Cd4Se3S (space group Pmn21)
functional: r2SCAN+rVV10
shear modulus of elasticity: 14.4 GPa
elastic modulus: 39.8 GPa
Poisson's ratio σ: 0.38
density ρ: 5.42 g/cm3
bulk modulus under hydrostatic loading: 56.0 GPa
universal anisotropy index (5G_V/GR + KV/KR − 6): 0.21

cubic Pd3Zr3Sb4 (space group No. 220)
functional: r2SCAN
dNN(Pd–Sb): 2.66 angstrom
dNN(Zr–Pd): 2.88 angstrom

hexagonal Ga3NiTa2 (space group No. 194)
functional: r2SCAN
dNN(Ni–Ga): 2.45 angstrom
minimum Ta–Ta interatomic distance: 2.86 angstrom

orthorhombic Cs3Br2Cl (space group No. 71)
functional: r2SCAN+rVV10
hole effective mass along the b axis: 0.87 m_0
a-axis hole effective mass: 23 m_0
c-axis hole effective mass: 36 m_0